- tetragonal sodium iron nitride (Na3FeN2) (space group P42/mnm, no. 136): r²SCAN cell volume per atom 16.8 Å³/atom
- Ba3Hf2SnO9 (space group P-3m1): r²SCAN electronic contribution to the dielectric constant from r2SCAN 4.25
- hexagonal TlBiPo2 (space group P63/mmc, no. 194): r2SCAN+rVV10 bulk modulus K 33 GPa
- monoclinic ordered Hg0.5Cd0.5O (space group C2/m, no. 12): r²SCAN formation energy from the elements -0.85 eV/atom
- orthorhombic intermetallic IrBi2 (space group Pbcn, no. 60): r²SCAN total density of states (TDOS) at E_F 0.488 per eV per atom
- NaMgF3 (space group Pnma): r2SCAN+rVV10 mass density 3.18 g/cc, E_compound − E_competing phases -26 meV per atom, cohesion energy 4.67 eV/atom [measured: density 3.06 g/cm³ (orthorhombic perovskite (neighborite))]
- monoclinic Li3YI6 (lithium yttrium iodide) (space group C2/m, no. 12): HSE06+D3 theoretical smallest direct band-gap energy E_g,dir 3.89 eV, mass density 4.73 g/cc, E_compound − E_competing phases 7 meV per atom
- orthorhombic CaGa2Se4 (calcium selenogallate) (space group Cccm, no. 66): r2SCAN+rVV10 formation energy from the elements -1.16 eV/atom
- rhombohedral KCr2O2N (space group R-3m, no. 166): r²SCAN theoretical smallest direct band-gap energy E_g,dir 2.29 eV
- tetragonal calcium cobalt hydride (Ca2CoH5) (space group I4mm, no. 107), gap: HSE06, wavelength: 589, thickness: 500: r2SCAN with independent particles and HSE06's gap, where absorption reaches 1 per μm (remark: by direct transitions alone, 0.23 eV above the indirect gap) threshold energy hν for an absorption coefficient of 1 per micron 1.47 eV
- VO (space group C2/m), element: V: PBEsol+U+V average Hubbard interaction ⟨U⟩ by the linear-response (LR) method 5.92 eV, mean linear-response V (metal–ligand) 0.70 eV, fraction of d character at the top of the valence band in PBEsol+U+V 80 %
- tetragonal intermetallic LiBa2AlSn2 (space group P-4m2, no. 115): GGA-PBE mass density 4.81 g/cc, cohesion energy 3.08 eV/atom, total density of states (TDOS) at E_F 0.13 per eV per atom
- cubic intermetallic Fe2WGa (space group Fm-3m, no. 225): r²SCAN formation energy from the elements 0.03 eV/atom
- OsSbO4 (space group C2/c): r²SCAN mass density 8.34 g/cc, cohesion energy 4.92 eV/atom
- bcc calcium metal: r²SCAN net spin moment 0.00 μB per atom
- trigonal LaAl2(BO3)3 (space group P321, no. 150), gap: HSE06, wavelength: 589, thickness: 500: r2SCAN with independent particles and HSE06's gap, where absorption reaches 1 per μm (remark: by direct transitions alone, 0.31 eV above the indirect gap) threshold energy hν for an absorption coefficient of 1 per micron 7.58 eV
- hexagonal intermetallic PaIrAl (space group P-62m, no. 189): r²SCAN cell volume per atom 19.2 Å³/atom
- monoclinic ordered Mg0.5Cd0.5SiP2 (space group Pc, no. 7): r²SCAN theoretical band gap 1.93 eV
- MgNiF6 (space group R-3), compare: mixture: PBE against the same mixture PBE decomposition energy E_d (compound minus competing-phase mixture) -87 meV per atom
- D03 YMg3 (space group Fm-3m): GGA-PBEsol theoretical band gap 0.00 eV
- triclinic WSb2O6(001) surface (space group P-1, no. 2), against: water: r²SCAN ionization potential (semilocal DFT) 7.20 eV, χ (semilocal DFT) 5.30 eV
- cubic intermetallic CoBe4Al (space group F-43m, no. 216): r²SCAN formation energy from the elements -0.33 eV/atom
- SrGdPt8B2 (space group P6/mmm): r²SCAN shear modulus 64 GPa, modulus of elasticity 173 GPa
- tetragonal Ca4SbPO (space group I4mm, no. 107): HSE theoretical band gap 1.84 eV
- NbBS (space group P-3m1): r²SCAN mass density 5.13 g/cc, cohesion energy 6.23 eV/atom, total density of states (TDOS) at E_F 0.20 per eV per atom
- cubic copper gallium titanium selenide (Cu3GaTiSe4) (space group P-43m, no. 215): HSE06, on r2SCAN's cells pressure coefficient of the HSE06 band gap -121.0 meV per GPa
- tetragonal intermetallic Ti4MoAl5 (space group P4/m, no. 83): r²SCAN net spin moment 0.03 μB per atom
- monoclinic calcium manganese oxide (Ca2Mn3O8) (space group C2/m, no. 12): r²SCAN mass density 4.16 g/cc, E_compound − E_competing phases -43 meV per atom, cohesion energy 5.34 eV/atom
- CoRh3S8 (space group R-3): r²SCAN formation energy from the elements -0.50 eV/atom
- Lu2Pd2In (space group P4/mbm): r²SCAN theoretical band gap 0.00 eV
- tetragonal cesium silver chloride (Cs2AgCl4) (space group I4/mmm, no. 139): r2SCAN+rVV10 mass density 3.90 g/cc, E_compound − E_competing phases 23 meV per atom, cohesion energy 3.08 eV/atom, total density of states (TDOS) at E_F 0.40 per eV per atom
- rhombohedral erbium rhodium silicide (ErRh2Si) (space group R-3m, no. 166): GGA-PBE formation energy from the elements -1.03 eV/atom